HSE06 hybrid DFT run on Ba3NbFe2O9 (space group P-3m1) finished: largest on-site spin moment = 3.981 μ_B